DFT results

Compound, Space group, Functional, Mean interband ε2 from 800 to 2500 nm
Al₆NiLa₂Si₄, R3̄m, r²SCAN, 20